Calculated properties

[r2SCAN+SOC] Pd12AuSn3 (space group P4/mmm): mean density of states in a window of roughly ±0.4 eV centred on EF = 0.662 states/eV per atom